At the r²SCAN molecular dynamics level, the recoil ejection of H from the surface of initially clean W(110) with 21.2 H atoms added per nm² (H knocked outward at 0° to the surface normal, no atom higher, 2 H-W bonds to the substrate, 0.85 nm² supercell at 0 K) (remark: not checked against measurements) shows an estimated residual outward kinetic energy of H after escape, for a recoil energy of 2.985 eV of 0.10 eV and an estimated residual outward kinetic energy of H after escape, for a recoil energy of 4.326 eV of 1.43 eV.